DFT-r2SCAN predicts that Ca3Pt3Si (C2/m) has a density of states at the Fermi energy including spin-orbit interaction of 0.40 per eV per atom and a binding energy per atom relative to free atoms (SOC included) of 4.73 eV atom⁻¹.